DFT results

compound; symmetry; system; method; result
Sn2Pd5Ag5; Pmmm; -; HSE06 hybrid DFT; density of states N(E) averaged over approximately EF ± 0.4 eV 0.231 states/eV per atom
Zn6NiMn; I4/mmm; -; MGGAC; "density of states N(E) averaged over approximately EF ± 0.4 eV 0.330 states/eV per atom; largest local spin magnetic moment μ_spin 3.500 Bohr magnetons"
SnHf4S8Te2; P3m1; -; MVS; density of states N(E) averaged over approximately EF ± 0.4 eV 0.251 states/eV per atom
MoCrB8; Pmn21; pressurized to 8 GPa; r2SCAN meta-GGA; density of states N(E) averaged over approximately EF ± 0.4 eV 0.095 states/eV per atom
CaAs; P-62m; +1% axial strain in the [0001] direction; GGA-PBEsol; "density of states N(E) averaged over approximately EF ± 0.4 eV 0.156 states/eV per atom; strain energy Es 0.716 meV/atom; uniaxial stress σ (positive in tension) 0.860 GPa"
Al2CoCu2Nb; Pmma; -1% axial strain in the [010] direction; r2SCAN+rVV10; "density of states N(E) averaged over approximately EF ± 0.4 eV 0.527 states/eV per atom; strain energy Es 0.448 meV/atom; uniaxial stress σ (positive in tension) -1.035 GPa"
MoNb2TaS8; Pmm2; +1% axial strain in the [100] direction; DFT-LDA; density of states N(E) averaged over approximately EF ± 0.4 eV 0.594 states/eV per atom
Ti3Pt12Cu; P4/mmm; -; r2SCAN+rVV10; density of states N(E) averaged over approximately EF ± 0.4 eV 0.553 states/eV per atom